DFT (PBEsol) gives a two-dimensional structure of ordered Hf<sub>0.75</sub>Ti<sub>0.25</sub>S<sub>2</sub> (strained -2% along both in-plane axes) a mean nearest-neighbour distance of 2.465 Å, a z<sub>max</sub> − z<sub>min</sub> of the atomic positions of 3.019 Å, a shortest Hf–neighbor distance in the first coordination shell of 2.484 Å and a maximum first-shell Hf–neighbour separation r<sub>max</sub> of 2.525 Å.
DFT (PBEsol) predicts that TaNb4N5 in P-6m2 (+1.5% biaxial strain in the (0001) plane, other dimensions held) has a density of states within about 0.2 eV of the Fermi energy of 0.112 states/eV per atom, a strain energy of 11.81 meV atom⁻¹ and an avg. in-plane stress (+ = tension) of 11.71 GPa.
DFT (LDA) predicts that tetragonal Sn<sub>3</sub>CuO<sub>4</sub> in #99 (+3% biaxial strain in (001), no Poisson relaxation) has a density of states within about 0.2 eV of the Fermi energy of 0.253 states/eV per atom.
DFT (PBE) predicts that monoclinic NiCo<sub>3</sub>SiGe in #6 (+1.5% (010) biaxial strain) has a net magnetization of 0.29 Bohr magnetons per atom.
PET-OMat-S (machine-learned potential) predicts that Ce₂Cl₃Br₃ in Pm, monoclinic (uniaxially strained by -3.6% along [010], zero transverse strain) has a strain energy of 7.013 meV atom⁻¹ and a σ<sub>uniaxial</sub> (tensile > 0) of -2.227 GPa.
EAM (force field) predicts that Fe2Co3Ni3 in P4mm (+4.5% biaxial strain in the (110) plane, other dimensions held) has a strain energy of 45.24 meV atom⁻¹ and an avg. in-plane stress (+ = tension) of 12.72 GPa.
rev-vdW-DF2 gives tetragonal SnTiSr<sub>2</sub>O<sub>6</sub> in #83 (-2.25% biaxial strain in (110), no Poisson relaxation) a conduction-band effective mass of 0.46 m_0.
DFT (PBE) predicts that monoclinic CuNa<sub>2</sub>F<sub>4</sub> in #14 (remark: doubtful) has a hole effective mass (harmonic mean over directions) of 7.781 m_0.
hybrid DFT (HSE06) predicts that hexagonal AlLuSc<sub>2</sub>O<sub>6</sub> in #187 has a calculated bandgap energy of 5.30 eV.
PET-OMAD-S (machine-learned potential) gives a sheet of MoReS4 (+2% biaxial strain in its plane) a strain energy of 8.444 meV atom⁻¹ and an average in-plane stress (tensile positive) of 2.366 N/m.
DFT (PBEsol) predicts that trigonal ordered In<sub>0.5</sub>Ga<sub>0.5</sub>P in #156 (-1.2% (0001) biaxial strain) has an average volume per atom of 22.3 Å³/atom.
PET-OMAD-S (machine-learned potential) gives orthorhombic Mo<sub>2</sub>HfSrP<sub>6</sub> in #28 (+0.5% (001) biaxial strain) a strain energy of 0.591 meV atom⁻¹ and an avg. in-plane stress (+ = tension) of 1.094 GPa.
DFT (PBEsol) predicts that cubic Ir<sub>2</sub>CuP<sub>2</sub>I<sub>2</sub> in #216 (remark: doubtful) has a density of states within about 0.4 eV of the Fermi energy of 0.501 states/eV per atom.
r²SCAN+D3(BJ) predicts that tetragonal ScAuO<sub>2</sub> in #123 (lattice parameters set to AuAlO<sub>2</sub> values) has a calculated bandgap energy of 0.00 eV.
MACE-MPA-0 (machine-learned potential) predicts that W2NiAl5 in P4/mmm (remark: without LO-TO splitting) has a highest Γ-point phonon frequency of 346 cm-1.
MACE-MPA-0 (machine-learned potential) predicts that monoclinic ordered Hg<sub>0.5</sub>Zn<sub>0.5</sub>Se<sub>0.5</sub>Te<sub>0.5</sub> in #3 (+3% biaxial strain in (001), no Poisson relaxation) has a strain energy of 7.969 meV atom⁻¹ and an avg. in-plane stress (+ = tension) of 1.382 GPa.